According to r2SCAN, a neutral Si vacancy (next to 5 Si, 3 Ta and 2 W) in TaWSi4 [C2/m] (36-atom cell, from the pure elements) has an E_f of 2.89 eV.